Computed values

| formula | space group | functional | theoretical density [g cm⁻³] | formation energy ΔEcp relative to the most competing phases [meV/atom] | cohesive energy of the solid [eV atom⁻¹] |
|---|---|---|---|---|---|
| VCu2AgTe4 | P-42m | r²SCAN | 5.93 | 13 | 3.33 |